Crystal	Space group	System	Method	Remark	Result
WMo₃N₂	Imm2, orthorhombic	(1 0 0)-oriented surface, 4.2 Å thick film	DFT (PBE)	doubtful	average DOS within approximately ±0.2 eV of the Fermi level 0.910 states/eV per atom
TiCuAl₃	P3m1, trigonal	(112̄0)-oriented surface, 4.2 Å thick film	DFT (PBE)	-	average DOS within approximately ±0.2 eV of the Fermi level 0.751 states/eV per atom
CsCl-type CoFe	-	(1 1 0)-oriented surface, 6.0 Å thick film	DFT (PBEsol)	-	average DOS within approximately ±0.2 eV of the Fermi level 0.829 states/eV per atom; spin polarization around the Fermi energy -55.05 %; maximum spin magnetic moment on a single atom 2.806 μ_B
CuVOTe	P4/nmm, tetragonal	(1 0 0)-oriented surface, 5.4 Å thick film	DFT (PBEsol)	-	average DOS within approximately ±0.2 eV of the Fermi level 0.474 states/eV per atom; spin polarization around the Fermi energy 40.11 %; maximum spin magnetic moment on a single atom 2.091 μ_B
NbRu2Ti	Fm-3m	-	DFT (PBE)	doubtful	average DOS within approximately ±0.2 eV of the Fermi level 0.831 states/eV per atom
TaSe₂	P6₃/mmc, hexagonal	ultrathin sheet, 5-layer slab	r2SCAN meta-GGA	-	average DOS within approximately ±0.2 eV of the Fermi level 0.770 states/eV per atom
HfReSi	P6̄2m, hexagonal	-	optB88-vdW	-	average DOS within approximately ±0.2 eV of the Fermi level 0.258 states/eV per atom
WSiC₂	R3m, rhombohedral	(112̄0)-oriented surface, 4.7 Å thick film	r2SCAN meta-GGA	-	average DOS within approximately ±0.2 eV of the Fermi level 0.434 states/eV per atom
Fe₂CoPd	P4/mmm, tetragonal	(1 1 0)-oriented surface, 3.9 Å thick film	DFT (PBE)	-	average DOS within approximately ±0.2 eV of the Fermi level 0.889 states/eV per atom; maximum spin magnetic moment on a single atom 2.959 μ_B
Sr₂CuO₃	Immm, orthorhombic	(1 0 0)-oriented surface, 5.3 Å thick film	DFT (PBE)	-	average DOS within approximately ±0.2 eV of the Fermi level 0.453 states/eV per atom
Th₂SiGe	Pmc2₁, orthorhombic	-	DFT (PBEsol)	-	average DOS within approximately ±0.2 eV of the Fermi level 0.617 states/eV per atom; Hill-averaged shear modulus GH 38.99 GPa; VRH Young's modulus 103.4 GPa; Poisson's ratio (Hill) 0.326; aggregate compressional wave velocity VP 3.950 km/s; speed of sound (shear waves, polycrystal) 2.006 km/s
Ru₂Pt	Immm, orthorhombic	(0 0 1)-oriented surface, 4.1 Å thick film	DFT-LDA	-	average DOS within approximately ±0.2 eV of the Fermi level 1.800 states/eV per atom
InSn	P6₃/mmc, hexagonal	(101̄0)-oriented surface, 4.0 Å thick film	DFT (PBE)	doubtful	average DOS within approximately ±0.2 eV of the Fermi level 0.720 states/eV per atom
Mo₄SSeTe₆	Pm, monoclinic	ultrathin sheet, 2-layer slab	PBE+D3(BJ)	-	average DOS within approximately ±0.2 eV of the Fermi level 0.327 states/eV per atom
δ-WN	-	(112̄0)-oriented surface, 10.0 Å thick film	DFT (PBE)	-	average DOS within approximately ±0.2 eV of the Fermi level 0.449 states/eV per atom
InTe	P6₃/mmc, hexagonal	(101̄0)-oriented surface, 11.2 Å thick film	DFT (PBE)	doubtful	average DOS within approximately ±0.2 eV of the Fermi level 0.374 states/eV per atom